Simulation summary

Formula & Space group & System & Method & Remark & Result \\
\hline
YGaF6 & Fm-3m & - & SevenNet-l3i5 (machine-learned potential) & without LO-TO splitting & highest optical phonon frequency at Γ 635 cm⁻¹ \\
Hf$_2$Ta$_2$TeSe & Imma & - & DFT-LDA & doubtful: it includes the strain energy of another functional's geometry & excess enthalpy over a mechanical mixture of P4/nmm HfTaSe and P4/nmm HfTaTe 6.669 meV/atom \\
IrCoAl$_2$ & - & (110) surface slab, roughly 10 Å in thickness, outermost Al sites occupied by Cu & r2SCAN meta-GGA & - & magnetization M 0.2 μB/atom \\
Ti$_2$S$_3$ & P-31c & neutral Ti monovacancy (site 3 of 3), supercell of 40 atoms & r2SCAN meta-GGA & - & mean outward relaxation of the nearest neighbours around the defect 0.011 Å; max. displacement of host atoms 0.203 Å \\
chalcopyrite AgInSe$_2$ & - & Bi substituting for Ag, on 1 of 8 sublattice sites & HSE06 hybrid DFT & doubtful: it includes the strain energy of another functional's geometry & substitution energy E$_{sub}$ 2.7 eV \\
Ti2TaNbC4 & Pmmm & neutral C vacancy (next to 2 Nb, 2 Ta and 2 Ti), 32-atom cell, from the pure elements & HSE06 hybrid DFT & doubtful: it includes the strain energy of another functional's geometry & E$_{form}$ 0.7 eV \\
rhombohedral NaN$_3$ & - & - & r²SCAN+rVV10 & - & computed E$_g$^dir 4.885 eV \\
Ca$_2$La$_4$As$_3$N$_2$ & I4/mmm & neutral O at an interstitial site, 33-atom simulation cell, with respect to the elemental phases & GGA-PBEsol & - & E$_{form}$ -2.9 eV \\
Y$_6$RuSb$_2$ & P-62m & (10-10) slab, film 21.1 angstroms in thickness & r2SCAN meta-GGA & - & E$_{surf}$ 0.8 J m⁻² \\
Y$_2$ScAlN$_4$ & I-4 & O substituting for N, 25% O-doped & TM & doubtful: the moment doesn't fit the electron count, so bands are partly filled on this k-mesh & computed maximum gap around the Fermi energy 1.300 eV; computed ε(lowest unoccupied) − ε(highest occupied) 0.000 eV \\
Pd4Te & P-421c & - & r2SCAN meta-GGA & - & V/N 17 Å³/atom \\
Sr$_3$Ag$_9$Zn$_2$ & Immm & - & r2SCAN meta-GGA & - & a-axis length 4.663 Å; b-axis lattice constant 10.06 Å; unit-cell parameter c 13.32 Å \\
Sc$_3$InS$_6$ & R3 & As substituting for S (site 2 of 2), on 1 of 24 sublattice sites & r²SCAN+D3(BJ) & doubtful: it includes the strain energy of another functional's geometry & substitution energy E$_{sub}$ 2.8 eV \\
MgZn$_5$S$_5$Te & P3m1 & As substituting for S (site 5 of 5), on 1 of 15 sublattice sites & r2SCAN meta-GGA & - & a-axis length 3.923 Å; unit-cell parameter c 19.53 Å; ⟨d⟩ from the doped site to its 4 NNs 2.389 Å; change in cell volume per atom 0.768 % \\
RhPt$_4$Pd$_7$ & P-3m1 & Au substituting for Pt (site 2 of 2), 8.33% Au-doped & r²SCAN+SOC & - & density of states within about 0.4 eV of the Fermi energy 1.521 states/eV per atom \\
Mg$_2$AgInSe$_4$ & Cm & (010) slab, film 10.6 angstroms in thickness & r²SCAN+rVV10 & - & E$_{surf}$ 0.5 J m⁻² \\